DFT results

At the DFT (LDA) level, hexagonal Ti$_{5}$As$_{3}$ in #193 shows a near-Fermi-level density of states (DOS, window half-width ≈ 0.4 eV) of 0.940 states/eV per atom. According to r2SCAN+rVV10, cubic Sc$_{4}$O in #221 has a near-Fermi-level density of states (DOS, window half-width ≈ 0.4 eV) of 1.370 states/eV per atom. At the DFT-PBEsol level, a neutral Ba vacancy (6-fold site) in Ba3NiN2O in P4/mmm (28-atom cell) (remark: doubtful: the moment doesn't fit the electron count, so bands are partly filled on this k-mesh) shows a near-Fermi-level density of states (DOS, window half-width ≈ 0.4 eV) of 0.390 states/eV per atom, a spin polarization near E$_{F}$ of 19.17 %, a net spin magnetisation per cell of 5.079 μ_B and a maximum local spin moment of 0.737 μ_B. According to r2SCAN+rVV10, rhombohedral Mn$_{4}$Co$_{3}$ in #148 has a near-Fermi-level density of states (DOS, window half-width ≈ 0.4 eV) of 0.787 states/eV per atom, a spin polarization near E$_{F}$ of 58.34 % and a maximum local spin moment of 3.635 μ_B. At the r2SCAN+rVV10 level, the neutral point defect V$_{Sb}$ in hexagonal Ti$_{6}$CoSb$_{2}$ in #189 (supercell of 27 atoms) shows a near-Fermi-level density of states (DOS, window half-width ≈ 0.4 eV) of 1.072 states/eV per atom. According to optB88-vdW, the point defect Tl$_{In}$ in tetragonal PdZnIn$_{4}$ in #123 (1/16 substitution) has a near-Fermi-level density of states (DOS, window half-width ≈ 0.4 eV) of 0.346 states/eV per atom. According to DFT-PBEsol, the neutral point defect In$_{Ag}$ (site 4 of 5) in tetragonal Au$_{3}$Ag$_{12}$In in #123 (supercell of 32 atoms) has a near-Fermi-level density of states (DOS, window half-width ≈ 0.4 eV) of 0.271 states/eV per atom. At the HSE12s level, tetragonal Sc$_{2}$ZnGa in #123 shows a near-Fermi-level density of states (DOS, window half-width ≈ 0.4 eV) of 0.480 states/eV per atom. At the DFT (r2SCAN) level, a neutral Zr-on-Co antisite in Zr3Co2Au in P4/mmm (24-atom cell) shows a near-Fermi-level density of states (DOS, window half-width ≈ 0.4 eV) of 0.798 states/eV per atom, a spin polarization near E$_{F}$ of 15.61 %, a net spin magnetisation per cell of 8.051 μ_B and a maximum local spin moment of 1.363 μ_B. According to HSE12, the neutral point defect He$_{i}$ in hexagonal Mg$_{5}$Zn$_{3}$ in #193 (supercell of 32 atoms) has a near-Fermi-level density of states (DOS, window half-width ≈ 0.4 eV) of 0.268 states/eV per atom. According to HISS, the point defect Bi$_{Ta}$ in cubic Ta$_{3}$Sn in #223 (1/24 substitution) has a near-Fermi-level density of states (DOS, window half-width ≈ 0.4 eV) of 0.483 states/eV per atom. At the DFT-PBEsol level, the neutral point defect O$_{i}$ in tetragonal ZnMnAsO in #129 (supercell of 32 atoms) shows a near-Fermi-level density of states (DOS, window half-width ≈ 0.4 eV) of 0.392 states/eV per atom, a spin polarization near E$_{F}$ of -1.07 % and a maximum local spin moment of 3.600 μ_B. According to hybrid DFT (HSE06), monoclinic Co$_{4}$NiPtAl$_{6}$ in #12 has a near-Fermi-level density of states (DOS, window half-width ≈ 0.4 eV) of 0.274 states/eV per atom, a spin polarization near E$_{F}$ of -3.56 % and a maximum local spin moment of 1.188 μ_B. At the DFT (LDA) level, the point defect Tl$_{Al}$ in hexagonal MgAlB$_{4}$ in #191 (1/4 substitution) shows a near-Fermi-level density of states (DOS, window half-width ≈ 0.4 eV) of 0.145 states/eV per atom. According to DFT (r2SCAN), cubic VIrAl$_{2}$ in #225 has a near-Fermi-level density of states (DOS, window half-width ≈ 0.4 eV) of 0.460 states/eV per atom, a spin polarization near E$_{F}$ of 50.53 % and a maximum local spin moment of 2.388 μ_B. At the DFT (r2SCAN) level, orthorhombic CuPS in #62 shows a near-Fermi-level density of states (DOS, window half-width ≈ 0.4 eV) of 0.076 states/eV per atom.